* Ni2Se (Cmcm), +2% uniaxial strain along [001], other dimensions held: rVV10 density of states within about 0.2 eV of the Fermi energy 1.227 states/eV per atom, strain energy per atom 2.092 meV atom⁻¹, axial stress under uniaxial loading (tensile positive) 2.020 GPa
* VMoSi (#62): HSE (remark: doubtful: it includes the strain energy of another functional's geometry) formation enthalpy -0.50 eV per atom
* Sc5SiSeS3 (Cm), -2.4% biaxial strain in the (010) plane: PET-OMat-S (machine-learned potential) average volume per atom 18.2 Å^3/atom
* beta-cristobalite SiO₂ (#122), [100], [001] shear strain component = +6.75%: GGA-PBEsol (remark: doubtful) directional harmonic mean hole mass ⟨1/m_h*⟩⁻¹ 2.283 m_0
* MgPb₃Se₄ (#166): r²SCAN formation enthalpy -0.84 eV per atom
* ordered Ga₀.₅Al₀.₅Bi (#43): r²SCAN R(589 nm) 43.67 %, real part of the complex refractive index at 589 nm 3.474, extinction coefficient at 589 nm 2.157, real part of the complex refractive index at 193 nm 0.728, extinction coefficient at 193 nm 2.073
* C₃H₉ClSi (#11), under 4 GPa pressure: HSE06+D3 calculated band gap 7.61 eV
* Mg₄CaBaAs₄ (#67): r2SCAN+D3(BJ) calculated minimum direct energy gap 1.070 eV
* SO2 (Cc): rev-vdW-DF2 directional harmonic mean hole mass ⟨1/m_h*⟩⁻¹ 4.621 m_0
* TiTa₃C₂Ge₂ (#156): GGA-PBEsol K_0 207 GPa
* InGeTe₂ (#227): WC (remark: doubtful: it includes the strain energy of another functional's geometry) relative energy vs. R3̄m ordering 2.333 meV atom⁻¹
* GaIn₅Sb₆ (#21): WC (remark: doubtful: it includes the strain energy of another functional's geometry) formation enthalpy -0.08 eV per atom
* PdGdMg₂ (#139): GGA-PBEsol average volume per atom 20.1 Å^3/atom
* CoMo₃V₄ (#123): GGA-PBEsol average volume per atom 13.5 Å^3/atom
* Zn₂Cd₂RbAs₃ (#115), at the lattice parameters of RbMg₂Zn₂As₃: HSE calculated band gap 1.07 eV
* GaPtV (#63), -1.5% [010] uniaxial strain: GGA-PBEsol net magnetic moment μ 0.00 μB per atom